At the DFT-r2SCAN level, Ni at the Σ7 (321)[-111] symmetric tilt grain boundary in bcc Mo (substituting for Mo, 2.69 solute atoms per nm²) shows a minimum Ni–Mo separation of 2.43 Å, a q_Bader(Ni solute) of -0.67 e and a grain boundary expansion relative to the clean boundary, measured along the boundary normal of -0.21 Å.